Calculated properties

When Zn₂Os₂LaC (#123) is calculated with PET-OMAD-S (machine-learned potential), the formation energy from the elements is -0.16 eV atom⁻¹.

When Ti2TeSe6 (C2/m) is calculated with HSE06, the computed Eg (direct) is 0.691 eV.

We ran PBEsol on Ga3BN3P (Cm) and found that its atomic volume is 11.7 A^3/atom.

We ran PET-OMat-S (machine-learned potential) on AlMn₃ (#123) and found that its atomic volume is 11.8 A^3/atom.